Calculations on monoclinic HfZr2TiO8 (hafnium zirconium titanium oxide) in Pm, #6 (+2.4% uniaxial strain along [100]) with PBE yield a calculated band gap of 3.2 eV.
Calculations on tetragonal Sn5SeTe4 in I4/mmm, #139 with r2SCAN yield a calculated band gap of 0.0 eV.
Calculations on orthorhombic GaVO4 (gallium vanadium oxide) in Cmmm, #65 (at 15 GPa) with GW (G₀W₀@PBE) yield a calculated smallest direct gap of 1.558 eV.
With SevenNet-0 (machine-learned potential), we obtain for CuBaH3 in Pm-3m (remark: without LO-TO splitting) a highest zone-center phonon of 745 cm⁻¹.